First-principles data

- low quartz (SiO₂), pair made of a C-for-Si substitution and a Ge-for-Si substitution (C_Si–Ge_Si), charge -1, spin 1/2, about C1 symmetry, nucleus: O with 1 Si at 1.60 Å and 1 Ge at 1.81 Å, 1.81 Å from the atom with the most spin: PBEsol on HSE06 geometries (remark: this charge is never the stable one) ¹⁷O Fermi contact term -63.2 MHz, electron–nuclear dipolar coupling constant T for ¹⁷O (A∥ = A_iso + 2T) -6.14 MHz, electric quadrupole interaction constant eQV_zz/h of O-17 -5.88 MHz, Voronoi spin population of the atom 0.042 electrons
- baddeleyite-type HfO₂, H interstitial defect (Hᵢ), charge 0, spin 1/2, about C1 symmetry, nucleus: O with 1 H at 1.80 Å and 3 Hf at 2.07 to 2.15 Å, 1.8 Å from the atom with the most spin: r2SCAN on HSE06 geometries (remark: this charge is never the stable one; in a test radical the isotropic part was over 25% off the all-electron value) ¹⁷O Fermi contact term -81.1 MHz, electron–nuclear dipolar coupling constant T for ¹⁷O (A∥ = A_iso + 2T) -23.8 MHz